Within sX-LDA, AgCuCdSnSe2S2 [P1] (remark: doubtful: it includes the strain energy of another functional's geometry) is found to have an E_mix (ref. AgCuCdSnSe4 and AgCuCdSnS4, both I-4) of 1.717 meV per atom.